Computed values

rutile-type MnF2 was studied in r2SCAN (remark: in its own antiferromagnetic order), where its net spin moment equals 0.00 μ_B/atom.
Within HSEsol, YbP (Fm-3m) is found to have a net spin moment of 0.38 μ_B/atom.
Within HSE06, Nb3Ir (#223) is found to have a net spin moment of 0.00 μ_B/atom.
L21 Ru2MnGa was studied in vdW-DF-cx (remark: in its own antiferromagnetic order), where its net spin moment equals 0.00 μ_B/atom.
Within RPBE, alpha-Sm (R-3m) (remark: 4f moments left out) is found to have a net spin moment of 0.00 μ_B/atom.
Within r2SCAN0, MnWO4 (#13) (remark: in its own antiferromagnetic order) is found to have a net spin moment of 0.00 μ_B/atom.
NiSO4·H2O (C2/c) was studied in revPBE+D3 (remark: D3 may have made this false; in its own antiferromagnetic order), where its net spin moment equals 0.00 μ_B/atom.
Within RPBE, alpha-NiS (P63/mmc) (remark: in its own antiferromagnetic order) is found to have a net spin moment of 0.00 μ_B/atom.